| compound | space group | case | theory | remark | result |
|---|---|---|---|---|---|
| Mg-substituted wurtzite ZnO (33.3% cation-site substitution) | - | (0001) film, +2% biaxial strain, one Zn32Mg16O48 SQS, single-domain | LDA | not checked against measurements | elastic modulus C11 207 GPa; elastic modulus C12 119 GPa; elastic modulus C13 111 GPa; elastic modulus C33 156 GPa; elastic modulus C44 48 GPa |
| amorphous In-Zn oxide (In:Zn = 1:3) | - | O atom (bonded to 2 In and 2 Zn; 2.10 Å from the defect) at interstitial H (charge +1; as a hydroxyl; nearest metals Zn at 2.2 Å, Zn at 2.3 Å, In at 2.7 Å, In at 2.8 Å and Zn at 2.9 Å) | HSE06 on r2SCAN geometries | such values missed their lab check; a learned potential made the glass | C_Q (e²qQ/h) of ¹⁷O 3.35 MHz |
| bare Ru(0001) | - | reaction AlH3(NMe3) → AlH2(NMe3)* + H* (AlH3(NMe3) = trihydrido(trimethylamine)aluminium), 1.01 nm² cell | optB88-vdW//r2SCAN+rVV10 | r2SCAN+rVV10 missed its lab check on barriers | Ea from the adsorbed state 0.12 eV; energy of the transition state with respect to the separated reactants -3.77 eV |
| the reaction RhCl(CO)* → RhCl* + CO* on Si-terminated MnP-type RhSi(011) (axes b < a < c) | - | - | rev-vdW-DF2 | this method puts whole depositions too far uphill | ΔE_rxn (species adsorbed separately) 0.61 eV |
| a-HfO2 slab with 6.7 surface OH per nm² | - | tetrakis(dimethylamido)hafnium adsorbed on a full inhibitor layer of benzenethiol (bound by PhSH + OH* → C6H5S* + H2O; 4.2 per nm²), less one molecule per cell,, 1.19 nm² supercell | r2SCAN+rVV10 | not checked against measurements; one patch of a glass that a learned potential made | adsorption energy of the intact molecule, negative when bound -0.89 eV |
| amorphous InGaZnO4 | - | O atom (bonded to 2 In and 1 Ga; 2.53 Å from the defect) at an O vacancy (charge +2; the missing O was bonded to 3 In and 1 Zn; nearest metals Zn at 1.7 Å, In at 2.2 Å, In at 2.3 Å, Ga at 3.1 Å and Ga at 3.3 Å) | r²SCAN | such values missed their lab check; a learned potential made the glass; includes a lasting rearrangement of the glass | C_Q (e²qQ/h) of ¹⁷O 5.38 MHz; quadrupolar asymmetry parameter ηQ 0.72 |
| gas-phase silylation TiCpCl3 + SiH4 → Ti(SiH3)Cl3 + CpH | - | - | ωB97M-V//ωB97X-D3(BJ) | - | κ_Eckart (highest TS, 100 °C) 2.3; κ_Eckart (highest TS, 200 °C) 1.6; κ_Eckart (highest TS, 300 °C) 1.4; κ_Eckart (highest TS, 400 °C) 1.3 |
| cation–anion codoped Pca2₁ HfO2 (Gd on 3.12% of cation sites, F on 1.56% of anion sites) | - | fully relaxed, one Hf31GdO63F SQS, uniform shift-across (SA) switching path through Pbcm, O passing through the cation planes | PBEsol | not checked against measurements | ferroelectric switching energy barrier 166.2 meV per formula unit; total energy change on polarization reversal with the dopant configuration frozen -0.1 meV per formula unit; Ps = ΔP/2 along the c axis 66.8 μC/cm² |
| zircon-type HfSiO4 | - | point defect H_i | r2SCAN with HSE06 band edges | a lower state may be missing; the host's gap may be too narrow | charge-state transition level (+/-) referenced to the VBM 4.62 eV; charge-state transition level (+/-) under the CBM 2.63 eV |
| a-InGaZnO (In:Ga:Zn = 1:4:1) | - | O atom (neighbours Ga at 1.80 Å (which has 3 O), Ga at 1.86 Å (4 O), In at 2.60 Å (6 O); 2.96 Å from the defect) at an O vacancy (charge +1; the missing O was bonded to 1 In and 2 Ga; nearest metals Ga at 1.8 Å, Ga at 1.9 Å, In at 2.2 Å, Ga at 3.0 Å and Ga at 3.2 Å) | LAK on r2SCAN geometries | a learned potential made the glass; this form is never the stable one in HSE06 | s-orbital spin population in the atom's PAW sphere 0.004 electrons; p-orbital spin population in the atom's PAW sphere 0.070 electrons |
| orthorhombic ZrBi | Cmcm, #63 | r2SCAN-relaxed structure, a < b < c | PBEsol + Boltzmann transport with a constant mean free path | not checked against measurements | three-axis-averaged transverse orbital Δρ/ρ(0) at Bℓ = 100 T nm (ℓ the mean free path) 1.4 %; three-axis-averaged transverse orbital Δρ/ρ(0) at Bℓ = 1000 T nm (ℓ the mean free path) 35 %; orbital Δρ/ρ (B ∥ I, three-axis average, Bℓ = 100 T nm) 0.48 %; orbital Δρ/ρ (B ∥ I, three-axis average, Bℓ = 1000 T nm) 9.0 % |
| cubic Mo | Im-3m, #229 | point defect Br_i, a further low-energy defect structure, 8 Mo adjacent to the Br atom, which lies 1.76 Å from the closest ideal Mo site | r²SCAN | - | lowest of the three local vibrational mode energies of Br (host atoms fixed) 27 meV; Br LVM energy (middle of 3 modes, fixed host) 39 meV; ħω_max of the three Br modes (fixed host) 39 meV |
| clean W(110) | - | surface W atom (bonded to 10 W, and to Mo of the adsorbate; level with the adsorbate-free surface's top heavy atom) beside the adsorbed product of the step MoO2Cl2 → MoO2Cl* + Cl*, 0.88 nm⁻² coverage | PBEsol ΔSCF on r2SCAN+rVV10 geometries | its lab check passed, but had no case like this; the product may have lower forms | W 4f7/2 core-electron binding energy (CEBE) from EF on a scale anchored to one measured line 30.93 eV; W 4f7/2 core-level shift with respect to the substrate line -0.46 eV |
| tetragonal (P42/nmc) Hf0.5Zr0.5O2 doped with V on 12.5% of the cation sites and charge-compensating vacancies on 3.12% of the cation sites | - | σ = 0, single SQS configuration, Zr14Hf13V4O64 | PBEsol | not checked against measurements; the tetragonal cell is distorted, and is tetragonal only on average | ε∞ (mean) 5.56 |
| siloxane-bridged (0001) surface of α-quartz SiO2, initially bare, after substitution of 2 Cl for each of 3.5 O atoms per nm² | - | reaction O(surface) + 2 HCl(g) → 2 Cl(surface) + H2O(g), 1.44 nm² surface cell | (RPA+rSE)@PBEsol//r2SCAN+rVV10 | not checked against measurements; a rebuilt layer, which a real surface needn't reach | average ΔE of reaction over the coverage range from zero to the present coverage 0.22 eV |
| gas-phase dissociative ionization e⁻ + Sb(iPr)Cl2 → Sb(iPr)Cl⁺ + Cl + 2 e⁻ | - | - | B2GP-PLYP-D3(BJ)//ωB97X-D3(BJ) | not checked against measurements | thermochemical onset at 0 K 11.13 eV |
| dissociative electron ionisation of an isolated MoO2I2 molecule giving neutral MoOI2, O⁺ and 2 outgoing electrons | - | - | B2GP-PLYP-D3(BJ)//ωB97X-D3(BJ) | not checked against measurements | thermochemical onset at 0 K 20.07 eV |
| overlayer of CH3C on Si-terminated C54-phase TiSi2(111) | - | surface cell area 1.36 nm² | RPBE//rev-vdW-DF2 | not checked against measurements; the surface itself rearranges; lies above a mixture of thinner and denser layers in rev-vdW-DF2 | average formation energy per adsorbate with respect to CH4 and H2 gases, 5.9 adsorbates/nm² 2.68 eV |
| surface-hydroxylated α-Al2O3(0001) with bridge-bonded OH at an areal density of 15.3 nm⁻² | - | band of the scissor of SiH2 bonded to Cl and O (mixed with the wag of SiH2 bonded to Cl and O; one mode per cell) at the reacting site after the step O-H* + SiH2Cl2 → O-SiH2Cl* + HCl, cell area 1.4 nm² | r2SCAN+rVV10 | the product may have lower forms | portion of the band attributable to the stated motion 57 % |
| shorted metal-ferroelectric-metal structure of Pca2_1 Hf0.5Zr0.5O2(001) with Zr(0001) as top and bottom electrodes | - | 8-cation-layer ordered-alloy film, hcp Zr coherently strained to it, single domain, atomically abrupt interfaces, cubic fluorite as the polarization reference | LDA on r2SCAN+rVV10 geometries | the same calculation in r2SCAN+rVV10 missed its lab check; the electrode is strained by up to 6.6%; an electrode reconstructed; includes any change in the interface's bonding | ferroelectric modulation of the electron barrier height (polarisation away from minus towards the electrode) -0.44 eV |
| an isolated pair of neutral Ni and Se atoms | - | lowest electronic state found, head-on collision, by centre-of-mass energy | scalar-relativistic MP2 | not checked against measurements; less sure, as one determinant describes the pair poorly | minimum internuclear distance at a collision energy of 1 eV 1.628 Å |
| SiH2(NHtBu)2 adsorbed on bare TiN(100) | - | molecularly adsorbed at 0.56 per nm² | vdW-DF2 | - | shortest bond length between an Si atom of the adsorbate and an N atom of the surface 1.77 Å |
| self-trapped holes (a peroxide at charge +2) in amorphous In2O3 | - | on atoms within a few Å of an O site at the top of the valence band, originally bonded to In at 2.06 Å, In at 2.10 Å, In at 2.12 Å | HSE06 (relaxed in HSE06) | a learned potential made the glass; not checked against measurements, and a related check on crystals missed; one site in one model; includes a lasting rearrangement of the glass | charge-state transition level (2+/0) under the CBM 1.04 eV; charge-state transition level (2+/+) under the CBM 1.04 eV; charge-state transition level (+/0) under the CBM 1.04 eV; charge-state transition level (2+/0) referenced to the VBM 0.91 eV; charge-state transition level (2+/+) referenced to the VBM 0.91 eV; charge-state transition level (+/0) referenced to the VBM 0.91 eV |
| β-Si3N4(0001) with 6.0 surface NH2 and 6.0 surface NH species per square nanometre | - | reaction N-MoF5* + NH3 → N-MoF4(NH2)* + HF (co-reactant's ligand exchange; following N-H* + MoF6 → N-MoF5* + HF; the grafted Mo is bonded to one N of the surface; one surface proton has also moved), 1.50 nm² surface cell | r2SCAN+rVV10 | the saddle may be that of another motion | ΔE_ZPE of the intrinsic activation barrier (adsorbed state → TS) 0.03 eV; ΔE_ZPE of the TS with respect to the separated reactants 0.11 eV |
| amorphous In-Ga-Zn oxide (In:Ga:Zn = 2:3:1) | - | O atom (bonded to 2 In and 1 Ga at 1.81 to 2.16 Å), defect-free, quenched sample 2 | r2SCAN with semicore states | such values missed their lab check; a learned potential made the glass | C_Q (e²qQ/h) of ¹⁷O 4.23 MHz |
| fluorine substituting for oxygen in amorphous indium gallium zinc oxide (In:Ga:Zn = 5:1:6) | - | O site whose first shell was Zn at 1.91, 1.93, 1.94 and 1.98 Å, electron chemical potential at the CBM, atomic chemical potentials set by ½F2 and ½O2 | HSE06 (relaxed in HSE06) | a learned potential made the glass; not checked against measurements; one site in one model | charged-state formation energy (q = +1) -0.96 eV; charged-state formation energy (q = -1) 0.04 eV |
| a-InGaZnO (In:Ga:Zn = 3:1:1) | - | O atom (bonded to 1 In, 1 Ga and 1 Zn at 1.83 to 2.25 Å), sample 3, generated by quenching, no defect introduced | HSE06 on r2SCAN geometries | such values missed their lab check; a learned potential made the glass | C_Q (e²qQ/h) of ¹⁷O 3.76 MHz |
| a-InGaZnO (In:Ga:Zn = 4:2:3) | - | Ga atom (bonded to 4 O at 1.81 to 1.92 Å), sample 3, generated by quenching, no defect introduced | r²SCAN | such values missed their lab check; a learned potential made the glass | nuclear quadrupole coupling constant C_Q of ⁷¹Ga 16.3 MHz; quadrupolar asymmetry parameter ηQ 0.86 |
| Si-N bond breaking by OH⁻ (aqueous, SiO_xN_y cluster model Si(OSiH3)(NH2)2-NHSiH3) | - | 3 additional explicit water molecules, 1 M etchant, associative mechanism | ωB97M-V/SMD//B3LYP-D4 | this method missed its lab check; ωB97M-V's Si-N barriers are far below those from measured etch rates | free energy of activation ΔG_act (25 °C, max. rise from reactants or any prior minimum) 55.3 kJ mol⁻¹; common logarithm of the transition-state theory (TST) rate per bond per second in 1 molar etchant at 25 °C 3.1; log_10 of the second-order transition-state theory rate constant per bond in M⁻¹ s⁻¹ (25 °C, dilute limit) 3.1 |
| bare TiN(100) versus amorphous SiO2 with 4.1 OH per nm² | - | initial uptake of tricarbonyl(trimethylenemethane)ruthenium after the inhibitor trimethoxy(propyl)silane (100 Pa; a full layer wherever it stays), at 10 Pa precursor | transition-state theory on rev-vdW-DF2//r2SCAN+rVV10 (no better than guessing on published processes) | this method missed its lab check on sticking probabilities; first steps on ideal surfaces, not a film's selectivity; one patch of a glass that a learned potential made; the limits are for a further step that takes 1 s or no time; the reference surface relaxed to a lower form; the slab has a lower form; this approach missed its lab check on selectivity | lower limit of log10(uptake rate on TiN(100) / uptake rate on SiO2) at 150 °C 2.6; lower limit of log10(uptake rate on TiN(100) / uptake rate on SiO2) at 250 °C -0.4; lower limit of log10(uptake rate on TiN(100) / uptake rate on SiO2) at 350 °C -2.2; upper end of the estimated range of log10 of the TiN(100)-to-SiO2 uptake rate ratio at 150 °C 7.3; upper end of the estimated range of log10 of the TiN(100)-to-SiO2 uptake rate ratio at 250 °C 7.9; upper end of the estimated range of log10 of the TiN(100)-to-SiO2 uptake rate ratio at 350 °C 8.5 |
| gaseous GeCl3(Me-amd)⁻ | - | doublet, anion of: trichloro(N,N'-dimethylacetamidinato)germane | ωB97X-D3(BJ) | - | zero-point vibrational energy (ZPVE) 3.676 eV |
| gaseous TaH | - | - | PBE0-D3(BJ) | spin-orbit coupling is treated only roughly; a ground state's spin is unsure | r(Ta-H) between the central atom and the ligand 1.738 Å; intrinsic atomic orbital partial charge on the central tantalum 0.23 e; QTAIM atomic charge q(Ta) at the central atom 0.45 e |